CHCHCCCHO* fragmentation step giving CCCHO* + C2H2* on an Mo(321) slab | rev-vdW-DF2 (remark: not checked against measurements) | reaction energy (each species adsorbed separately) -0.75 eV
dissociation of adsorbed CH3CO into adsorbed CH2CO and H on Ru(0001) | r2SCAN+rVV10//rev-vdW-DF2 (remark: not checked against measurements) | reaction energy (each species adsorbed separately) -0.32 eV